DFT results

## ordered LaPSe₀.₈₇₅S₀.₁₂₅ (No. 6)
PET-OMAD-S+D3(BJ) (machine-learned potential) results
G_H: 24.92 GPa
aggregate Young's modulus Y (VRH): 64.76 GPa
highest Gamma-point phonon wavenumber of the calculated cell: 406.1 cm^-1
mixing energy relative to LaPS and LaPSe in the Pnma structure: 5.245 meV/atom
Poisson's ratio (Voigt–Reuss–Hill average): 0.300
v_L (polycrystal): 3.869 km s⁻¹

## Cu5ZnO8 (I-4m2)
PBEsol results
lattice constant a: 5.826 angstrom
length of lattice vector c: 8.230 angstrom

## La4Ru4SnGeSi2 (I4mm)
LDA results
remark: doubtful: it includes the strain energy of another functional's geometry
heat of formation: -0.65 eV/atom

## Pd₅Se (No. 12), (010) surface plane, 10.8 Å thick film
r2SCAN results
electron work function: 5.01 eV

## Co₁₀NiPtAl₄ (No. 44)
EAM (force field) results
polycrystalline transverse sound velocity: 2.345 km s⁻¹
elastic-constant Debye temperature T_D: 340.0 K

## Co₂Cu₂Al₃ (No. 8), neutral Co_Al center (next to 2 Al, 5 Co and 3 Cu), 35-atom supercell
r2SCAN+rVV10 results
DOS near E_F (about ±0.4 eV): 0.398 states/eV per atom
degree of spin polarisation around E_F: -31.83 %
total spin magnetic moment of the cell: 14.96 μB
largest local spin magnetic moment μ_spin: 1.845 μB

## Zr2TiS3Se3 (Cm), sheet, 2 layers
HSE06+D3 results
energy of cleavage: 0.26 J/m2

## Mg₈Pt₄Pd₂ZnIn (No. 10)
r2SCAN-L results
remark: doubtful: it includes the strain energy of another functional's geometry
mixing energy relative to Mg₄Pt₂PdIn and Mg₄Pt₂PdZn in the R-3m structure: 1.879 meV/atom

## PtNi₇Ge₈ (No. 8), Ag_Ni center (site 4 of 5), substituted fraction x = 1/14
HISS results
DOS near E_F (about ±0.4 eV): 0.219 states/eV per atom

## NbRh₂Zn (No. 139), (100) surface plane, 6.1 Å thick film
PET-MAD-S 1.6 (machine-learned potential) results
γ_surf: 2.14 J/m2

## V₂CuGa (No. 11)
r2SCAN results
volume per atom: 13.2 Å³ per atom

## Mg₅Sc₃ (No. 139), neutral Vac_Sc center (14-fold site), 32-atom supercell
r2SCAN results
avg. 1NN radial relaxation around the defect (+ outward, − inward): -0.091 angstrom
largest displacement magnitude among host-lattice atoms: 0.246 angstrom

## Pd₃Cu (No. 194), (0001) surface plane, 8.9 Å thick film
rMS-RPBEl results
DOS near E_F (about ±0.2 eV): 1.151 states/eV per atom

## TiVGe (No. 62)
r2SCAN results
volume per atom: 15.0 Å³ per atom

## CaAl₄ (No. 139), (100) surface plane, 10.7 Å thick film
r2SCAN results
DOS near E_F (about ±0.2 eV): 0.306 states/eV per atom

## ordered In₀.₇₅Ga₀.₁₂₅Al₀.₁₂₅N (No. 6), neutral Vac_N center (site 1 of 8), pure-element reservoirs, 32-atom supercell
PBEsol results
ΔE_f: 2.10 eV